Crystal & Space group & Case & Theory & Remark & Result \\
\hline
In$_2$AuGaP$_4$ (indium gold gallium phosphide) & Pmm2 & (100) in-plane biaxial strain of +1.2% & PBEsol & - & maximum first-shell bond length around gallium 2.394 Å; strain perpendicular to the (100) plane -0.945 % \\
InGaP$_2$ (indium gallium phosphide) & Cm & at a pressure of 1.5 GPa & PBEsol & - & maximum first-shell bond length around gallium 2.372 Å; change in cell volume -1.896 % \\
Ga-II & I$\bar{4}$3d & (111) in-plane biaxial strain of -1% & r2SCAN & doubtful & maximum first-shell bond length around gallium 2.800 Å \\
InGa$_2$Al$_2$Sb$_5$ (indium gallium aluminum antimonide) & Cm & (010) in-plane biaxial strain of +0.8% & PBE & - & maximum first-shell bond length around gallium 2.726 Å; strain perpendicular to the (010) plane -0.444 % \\
GaAlN$_2$ (gallium aluminum nitride) & Pm & (010) in-plane biaxial strain of -1.2% & PBEsol & - & maximum first-shell bond length around gallium 1.945 Å; strain perpendicular to the (010) plane 0.819 % \\
In$_3$GaSe$_4$ (indium gallium selenide) & Cmmm & +1.5% [001] uniaxial strain & r2SCAN & - & maximum first-shell bond length around gallium 2.963 Å; mean transverse strain ε$_{trans}$ -0.562 % \\
In$_2$GaAlO$_6$ (indium gallium aluminum oxide) & Cm & (001) in-plane biaxial strain of +1% & PBE & - & maximum first-shell bond length around gallium 2.222 Å; strain perpendicular to the (001) plane -0.413 % \\
beta-Ga$_2$O$_3$ & C2/m & (001) in-plane biaxial strain of +1.5% & PBEsol & - & maximum first-shell bond length around gallium 2.098 Å; strain perpendicular to the (001) plane -0.916 % \\
YSc$_5$GaN$_7$ (yttrium scandium gallium nitride) & Cm & (001) in-plane biaxial strain of +0.8% & PBEsol & - & maximum first-shell bond length around gallium 2.216 Å; strain perpendicular to the (001) plane -0.554 % \\
In$_2$Ga$_4$P$_5$As & Cm & -3.6% [100] uniaxial strain & PBEsol & - & maximum first-shell bond length around gallium 2.413 Å; mean transverse strain ε$_{trans}$ 0.935 % \\
Ga$_2$AlSb$_3$ (gallium aluminum antimonide) & Imm2 & at a pressure of 1.5 GPa & PBE & - & maximum first-shell bond length around gallium 2.666 Å; change in cell volume -2.940 % \\
In$_2$GaAl$_3$P$_2$N$_4$ & P1 & - & PBE & - & maximum first-shell bond length around gallium 2.304 Å \\
In$_2$GaN$_3$ (indium gallium nitride) & Cm & -1.2% [001] uniaxial strain & PBE & - & maximum first-shell bond length around gallium 2.036 Å; mean transverse strain ε$_{trans}$ 0.372 % \\
InGaSeTe & Fmmm & +0.75% [010] uniaxial strain & PBEsol & - & maximum first-shell bond length around gallium 2.646 Å \\
Cu$_6$GaPb intermetallic & Pmm2 & -3% [100] uniaxial strain & PBEsol & - & maximum first-shell bond length around gallium 2.869 Å; mean transverse strain ε$_{trans}$ 1.427 % \\
InGaAl2O6 & Cm & +1% biaxial strain in the (001) plane & PBE & - & maximum first-shell bond length around gallium 2.138 Å; strain perpendicular to the (001) plane -0.680 % \\
Li$_2$Ga$_2$Se$_3$S & Cm & (001) in-plane biaxial strain of +2% & PBEsol & - & maximum first-shell bond length around gallium 2.552 Å; strain perpendicular to the (001) plane -1.915 % \\
Ga$_3$AlO$_6$ (gallium aluminum oxide) & Cm & at a pressure of 2.5 GPa & PBE & - & maximum first-shell bond length around gallium 2.084 Å; change in cell volume -1.480 % \\
InGaAlP3 & Cm & at 2 GPa & PBE & - & maximum first-shell bond length around gallium 2.386 Å; change in cell volume -2.577 % \\
CoCuGaSb (cobalt copper gallium antimonide) & Pmc2$_1$ & (001) in-plane biaxial strain of +2% & PBEsol & - & maximum first-shell bond length around gallium 2.583 Å; strain perpendicular to the (001) plane -2.404 % \\
Cu$_4$In$_3$GaO$_8$ (copper indium gallium oxide) & P2/m & at a pressure of 12 GPa & PBEsol & - & maximum first-shell bond length around gallium 2.011 Å; change in cell volume -7.485 % \\
InGa$_2$AlO$_6$ (indium gallium aluminum oxide) & Cm & -1% [001] uniaxial strain & PBE & - & maximum first-shell bond length around gallium 1.901 Å; mean transverse strain ε$_{trans}$ 0.332 % \\
Sc3Ga2N5 & C2/m & -1.5% biaxial strain in the (001) plane & PBEsol & - & maximum first-shell bond length around gallium 2.248 Å; strain perpendicular to the (001) plane 1.160 % \\
In$_2$GaTe$_2$Se & Immm & - & r2SCAN & - & maximum first-shell bond length around gallium 3.054 Å \\
In$_3$GaAlSb$_5$ (indium gallium aluminum antimonide) & Cm & (100) in-plane biaxial strain of +1.5% & PBE & - & maximum first-shell bond length around gallium 2.765 Å; strain perpendicular to the (100) plane -1.017 % \\
α-Ga$_4$GeO$_8$ & C2/m & at a pressure of 3 GPa & PBE & - & maximum first-shell bond length around gallium 2.096 Å; change in cell volume -2.048 % \\
GaAl3N4 & Pm & +1.5% biaxial strain in the (001) plane & PBEsol & - & maximum first-shell bond length around gallium 1.976 Å; strain perpendicular to the (001) plane -0.930 % \\
GaAlN$_2$O$_8$ & C2 & (001) in-plane biaxial strain of +1.6% & PBE & - & maximum first-shell bond length around gallium 1.929 Å; strain perpendicular to the (001) plane -1.169 % \\
GaAlNP & Cm & (010) in-plane biaxial strain of -3% & PBEsol & - & maximum first-shell bond length around gallium 2.243 Å; strain perpendicular to the (010) plane 2.198 % \\
GaB3N2As2 & Pmm2 & at 2 GPa & rev-vdW-DF2 & - & maximum first-shell bond length around gallium 1.809 Å; change in cell volume -4.670 % \\
GaAl$_2$BAs$_4$ & Cm & at a pressure of 2 GPa & PBE & - & maximum first-shell bond length around gallium 2.496 Å; change in cell volume -3.642 % \\
In$_2$GaTe$_2$S$_2$ & Pm & +2% [100] uniaxial strain & PBE+D3(BJ) & - & maximum first-shell bond length around gallium 3.126 Å; mean transverse strain ε$_{trans}$ -0.522 % \\